First-principles data

[r2SCAN meta-GGA] Ru2Al3 (space group I4/mmm), free-standing 0.71 nm thick (001) film, 5 atomic layers, both faces Al-terminated and cut 1.26 Å above the next Ru layer (remark: not checked against measurements): per-atom excess energy E_exc vs. bulk (0 K) = 0.344 eV per atom, excess energy per unit nominal surface area at 0 K = 1.46 J m-2
[RPBE on rescaled r2SCAN geometries] Ta2Si (space group I4/mcm, tetragonal), freestanding 0.83-nm-diameter nanowire oriented along the [100] direction, 21-atom Ta14Si7 repeat unit (remark: not checked against measurements): per-atom excess energy E_exc vs. bulk (0 K) = 1.253 eV per atom, excess energy per unit nominal surface area at 0 K = 2.56 J m-2
[r2SCAN meta-GGA] OsSi (space group Pm-3m, cubic), freestanding 0.44-nm-diameter nanowire oriented along the [111] direction, 6-atom Os3Si3 repeat unit (remark: not checked against measurements; magnetic here, unlike the bulk, perhaps spuriously): per-atom excess energy E_exc vs. bulk (0 K) = 1.904 eV per atom, excess energy per unit nominal surface area at 0 K = 2.62 J m-2
[RPBE on rescaled r2SCAN geometries] Al2Sc (space group Fd-3m, cubic), freestanding 0.36-nm-thick (110)-oriented thin film, atomic layers: 3, termination: Al on both faces (remark: not checked against measurements): energy ΔE above the bulk crystal at T = 0 K with Al metal as the reservoir for atoms in excess of stoichiometry = 0.824 eV per atom, nominal-area surface energy γ (0 K, excess atoms at the chemical potential of bulk Al metal) = 1.28 J m-2
[DFT (PBEsol)] Ni (space group Fm-3m), free-standing 0.4 nm thick (111) film, 2 atomic layers (remark: not checked against measurements): per-atom excess energy E_exc vs. bulk (0 K) = 0.735 eV per atom, excess energy per unit nominal surface area at 0 K = 2.27 J m-2
[r2SCAN meta-GGA] Ti (space group P63/mmc, hexagonal), freestanding 0.42-nm-diameter nanowire oriented along the [10-10] direction, 4 atoms per unit cell (remark: not checked against measurements; magnetic here, unlike the bulk, perhaps spuriously): per-atom excess energy E_exc vs. bulk (0 K) = 2.316 eV per atom, excess energy per unit nominal surface area at 0 K = 2.23 J m-2
[r2SCAN meta-GGA] Mo3Al (space group Pm-3n, cubic), freestanding 0.97-nm-diameter nanowire oriented along the [100] direction, 24-atom Al6Mo18 repeat unit (remark: not checked against measurements; magnetic here, unlike the bulk, perhaps spuriously): per-atom excess energy E_exc vs. bulk (0 K) = 1.242 eV per atom, excess energy per unit nominal surface area at 0 K = 3.17 J m-2
[r2SCAN meta-GGA] Al3Hf (space group I4/mmm), free-standing 0.44 nm diameter [001] nanowire, D022 structure, 8 atoms per repeat, as Al6Hf2 (remark: not checked against measurements; partly reconstructed from the ideal cut; magnetic here, unlike the bulk, perhaps spuriously): per-atom excess energy E_exc vs. bulk (0 K) = 1.902 eV per atom, excess energy per unit nominal surface area at 0 K = 1.98 J m-2